{"formula": "BPSG with an atomic ratio B:P:Si = 3:2:14 (modeled as Si₂₈B₆P₄O₇₅)", "case": "reaction Si-O + NH3 → Si-NH2 + H-O of one molecule with one Si-O bond, at one 1.63 Å bond picked for a low transition state, with the attacked Si bonded to 4 O, and the leaving O to 1 P and 1 Si at an angle of 151° to the bond, in the product", "xc": "r2SCAN+rVV10", "remark": "the glass is a bond-switching model", "interatomic distance from the attacked Si center to the leaving-group O [Å]": 3.22, "distance between the attacked Si and the N of the molecule [Å]": 1.74, "N–H distance (N from the molecule, H the transferred atom) [Å]": 1.51, "distance between the leaving O and the transferred H [Å]": 1.06}
{"formula": "Cu-terminated θ-CuAl2(211) with a flat, clean surface", "case": "slab cut with (Al) as the second layer, 0.21 Å beneath the top one, primitive surface mesh", "xc": "r2SCAN", "remark": "not checked against measurements", "R_inter (fraction of electrons reflected into another band)": 0.37}